Calculated properties

CoO6Pd2Zr in Imma by r2SCAN+U → energy of formation -1.66 eV/atom
Cl2MgS2Ti in P-3m1 by rev-vdW-DF2 → energy of formation -1.70 eV/atom
MoN5W2 in C2221 by r2SCAN → energy of formation -0.25 eV/atom
AuC4Rh5 in C2/m by r2SCAN → energy of formation 0.11 eV/atom
AgCu2In3 in P-4m2 by r2SCAN → energy of formation -0.02 eV/atom
Cu2ZnMnIn2O6 in Pm by r2SCAN+U → energy of formation -1.56 eV/atom
Co2Ge2MoTi in P-4m2 by r2SCAN+rVV10 → energy of formation -0.44 eV/atom
Cr2Cu2MnSr3W in P-3m1 by r2SCAN → energy of formation 0.01 eV/atom
Se2V in Pa-3 by r2SCAN+D4 → energy of formation -0.83 eV/atom
CMgN2 in Pnma by r2SCAN+rVV10 → energy of formation -0.77 eV/atom; vs measured: CMgN2 (R-3m): formation enthalpy -60.3 kcal/mol (298 K)
In2IrO5 in P21/c by r2SCAN → energy of formation -1.38 eV/atom
Ba2CuN3Zr in P-1 by r2SCAN → energy of formation -0.86 eV/atom
Cs4PtAu2 in Pnma by r2SCAN → energy of formation -0.24 eV/atom
TaCo2As3 in Pmn21 by r2SCAN+rVV10 → energy of formation -0.36 eV/atom
B2O6Sr3 in R-3c by r2SCAN+rVV10 → energy of formation -3.15 eV/atom
Cu3Be2O5 in P-4m2 by r2SCAN+U → energy of formation -1.68 eV/atom
AgGeSiTe4 in C2/c by r2SCAN+rVV10 → energy of formation -0.06 eV/atom
AuS5SbTa in P4/nmm by r2SCAN+rVV10 → energy of formation -0.28 eV/atom
CoLu in I41/amd by r2SCAN → energy of formation -0.10 eV/atom
Al(PF6)3 in R32 by r2SCAN+rVV10 → energy of formation -2.94 eV/atom
LiNi3O4 in Cmmm by HSE06 → energy of formation -1.49 eV/atom
Fe2SiO5 in I41/amd by r2SCAN+U → energy of formation -2.18 eV/atom
B8VZr3 in P6/mmm by r2SCAN → energy of formation -0.96 eV/atom
Co9Ta2Y in R-3m, without spin polarization by r2SCAN → energy of formation 0.07 eV/atom
TaRh3Si in Pnma by r2SCAN → energy of formation -0.76 eV/atom
SmRu2B2 in Fddd by r2SCAN → energy of formation -0.61 eV/atom
Mo2N3W in P-62m by r2SCAN → energy of formation -0.34 eV/atom
AgCMo6 in Amm2 by r2SCAN → energy of formation 0.05 eV/atom
NbS5W in Pm by r2SCAN+rVV10 → energy of formation -0.92 eV/atom
Ti2(CN2)N2 in P-3m1 by r2SCAN+rVV10 → energy of formation -0.89 eV/atom
AcBiPt in Pnma by r2SCAN → energy of formation -1.07 eV/atom
Ga2TeF4 in P4/nmm by r2SCAN+rVV10 → energy of formation -1.99 eV/atom